Computed values

| Formula | Symmetry | System | Method | Remark | Result |
|---|---|---|---|---|---|
| Ba2Cu2CoO2S2 | I4/mmm, No. 139 | external pressure of 6 GPa | EV93 | - | net magnetization 0.23 μB per atom |
| TaNb2Si3C6 | P3m1, No. 156 | - | vdW-DF2 | doubtful: it includes the strain energy of another functional's geometry | formation enthalpy -0.04 eV/atom |
| Li2NaAuO | P4/mmm, No. 123 | - | SOGGA11 | - | c13 14.59 GPa; c33 88.55 GPa; c44 18.87 GPa; Poisson's ratio (Voigt–Reuss–Hill average) 0.266; aggregate compressional wave velocity V_P 3.940 km/s; transverse acoustic velocity v_T in polycrystalline form 2.225 km/s |
| KTlInTaSe4 | I222, No. 23 | - | PET-OMAD-S (machine-learned potential) | - | formation enthalpy -0.68 eV/atom |
| Zn3NF3 | Pm-3m, No. 221 | - | PET-MAD-S 1.6 (machine-learned potential) | - | atomic volume 10.9 A^3/atom |
| Ta4CN | P-3m1, No. 164 | - | r2SCAN | - | formation enthalpy -0.83 eV/atom |
| LiAuF4 | I4/mcm | - | LDA | - | harmonic average of the effective mass of holes over crystal directions 1.881 m_e; c11 -31.77 GPa; c12 171.5 GPa; c13 47.30 GPa; c33 155.3 GPa |
| Sb3AsNb4O16 | P1, No. 1 | - | r²SCAN+D3(BJ) | doubtful: it includes the strain energy of another functional's geometry | formation enthalpy -2.25 eV/atom |
| Cd3Ga3As3SeS2 | Cm, No. 8 | - | BEEF-vdW | - | formation enthalpy -0.49 eV/atom |
| Ba2GaSbO6 | Fm-3m, No. 225 | - | PBEsol | - | Hill-averaged shear modulus G_H 89.34 GPa; E_Hill 224.3 GPa; c11 234.3 GPa; c12 112.2 GPa; c44 115.3 GPa |
| ZrCuIn | F-43m | on the lattice of ZrAuIn | PBEsol | - | min. optical phonon freq. at Γ (imag. as negative) 139.1 1/cm |
| YScGa2 | Amm2, No. 38 | - | r2SCAN | - | D(E) averaged from about 0.2 eV below to about 0.2 eV above E_F 0.723 states/eV per atom; mean Fermi speed 3.019 10⁵ m/s |